1. Ti₃TaN (Pm3̄m, no. 221): r²SCAN cell parameter a 4.163 angstrom, density 7.791 g/cm³, mean nearest-neighbour (NN) spacing 2.254 angstrom, mean interatomic distance between titanium and its 2 nearest neighbouring atoms 2.082 angstrom
2. CoPdNi (P3m1, no. 156), Au on the Pd site (AuPd) (site 1 of 4), dopant: Au, 25%: r²SCAN spin polarization around the Fermi energy -68.27 %, largest on-site spin moment 2.103 μ_B
3. ordered In₀.₁₂₅Ga₀.₈₇₅Te₀.₅S₀.₅ (P3m1, no. 156), Br on the Te site (BrTe) (site 2 of 4), 1-in-12 replacement: r2SCAN+D3(BJ) calculated energy of the lowest unoccupied state relative to the highest occupied state 0.000 eV
4. Sn₂BiSb₃Te₈ (R3m, no. 160): rev-vdW-DF2 (remark: doubtful: it includes the strain energy of another functional's geometry) formation energy -0.19 eV atom⁻¹
5. PbCdSnTe3 (Imm2): r2SCAN+SOC (remark: doubtful: it includes the strain energy of another functional's geometry) formation energy -0.35 eV atom⁻¹
6. CoAl₃ (P3̄m1, no. 164), neutral vacant Al site (VAl) (12-fold site), Al-rich environment, 36 atoms per supercell: r²SCAN energy of formation 0.78 eV
7. ordered Mg₀.₂₅Hg₀.₇₅Se₀.₂₅Te₀.₇₅(112̄0) surface (R3m, no. 160), film thickness 11.3 Å: r²SCAN valence band maximum below the vacuum level 5.37 eV
8. Ca₂Pt₄NiGe₃ (P4̄m2, no. 115): r2SCAN+SOC mean density of states in a window of roughly ±0.4 eV centred on E_F 0.607 states/eV per atom